crystal, space group, case, method, remark, result
Ba₃Hf₂PbO₉, P-3m1, -, TM, -, mean atomic volume 14.9 Å³/atom
tantalum tetratelluride (TaTe₄), P4/mcc, under uniaxial strain of +1.6% in the [001] direction, PBEsol, without LO-TO splitting, top zone-centre optical mode 180 1/cm
SrPdSb, P-6m2, -, PET-OMAD-S (machine-learned potential), -, incompressibility 54 GPa
BaMgCu₂P₂, P-3m1, +0.5% isotropic strain within the (11-20) plane, PBEsol, without LO-TO splitting, top zone-centre optical mode 280 1/cm
Sc₂RuAg₂, I4/mmm, -, HSE06, -, mean density of states in a window of roughly ±0.2 eV centred on E_F 0.431 states/eV per atom
CdIn₂SeTe₃, P1, -, PBEsol, -, hole conductivity effective mass (directional harmonic mean) 0.174 m_e; Voigt–Reuss–Hill shear modulus 14.23 GPa; isotropic Young's modulus in the Voigt–Reuss–Hill (VRH) scheme 36.19 GPa; ω_max(Γ) of the simulation cell 191.6 1/cm; ν_VRH 0.272; longitudinal sound velocity v_l (polycrystalline) 2.801 km s⁻¹
TiNb2, I4/mmm, -, r²SCAN+D3(BJ)-ATM, -, mean density of states in a window of roughly ±0.4 eV centred on E_F 1.521 states/eV per atom
Sm₂Rh₆BC, Fm-3m, -, PBEsol+DMFT, -, largest long-lived d-shell local moment in the paramagnetic state 0.087 Bohr magnetons; maximum short-time (τ = 0) d-shell moment 1.233 Bohr magnetons; m*/m_band 1.167
Cd5SSeTe3, R3m, -, r²SCAN, -, CBM effective mass 0.10 m_e
Sc₂PdRh, P4/mmm, -, r²SCAN+rVV10, -, mean density of states in a window of roughly ±0.2 eV centred on E_F 0.492 states/eV per atom; avg. Fermi velocity v_F 5.805 10⁵ m/s
ordered BaAs₀.₅P₃.₅, P1, -, PBEsol, -, lowest zone-center optical phonon frequency (negative if imaginary) 48.97 1/cm
GaAl2As2Sb, Imm2, +3.6% biaxial strain in the (010) plane, LDA, -, mean atomic volume 25.4 Å³/atom
TiNbSi₂As₂, P4mm, -, PBEsol, -, ΔH_f -0.71 eV/atom
CaRh₂GaGe, I4mm, -, r²SCAN+D3(BJ), -, ΔH_f -0.84 eV/atom
Ga₃PAs₂, I-4m2, +2.4% isotropic strain within the (001) plane, vdW-DF-cx, -, mean atomic volume 23.2 Å³/atom
Sr2Ca2AsS2Cl, Imm2, -, HSE06, -, theoretical band gap E_g 1.90 eV
Hg₂Cd₃S₄Se, R3m, +3% isotropic strain within the (0001) plane, r²SCAN, -, strain energy 13.02 meV/atom; mean in-plane stress σ_∥ (positive = tensile) 2.602 GPa
SbSeCl, C2/m, +1% isotropic strain within the (100) plane, HSE06+D3, -, maximum first-shell bond length around selenium 2.773 Å
ordered Mg₀.₈Zn₀.₂S, R3m, at the lattice parameters of Mg₄ZnSe₅, r²SCAN, without LO-TO splitting, top zone-centre optical mode 357 1/cm
Ta₂Al₃Sn, Fmmm, -, r²SCAN, without LO-TO splitting, top zone-centre optical mode 365 1/cm
MgGaP, P4/nmm, -, PBEsol, without LO-TO splitting, top zone-centre optical mode 350 1/cm
CsBe4As3, P4/mmm, -, GW (G₀W₀@r²SCAN), -, theoretical E_g (direct) 1.542 eV
K2CsOBr, P4/mmm, -, PBEsol, -, C33 39.75 GPa; C44 7.06 GPa; ν_VRH 0.256; longitudinal sound velocity v_l (polycrystalline) 3.295 km s⁻¹; isotropic aggregate V_S 1.886 km s⁻¹; Debye temperature (elastic) 197.9 K
Ag₃Pt, I4/mmm, -, HSE06, -, mean density of states in a window of roughly ±0.2 eV centred on E_F 0.230 states/eV per atom; avg. Fermi velocity v_F 11.92 10⁵ m/s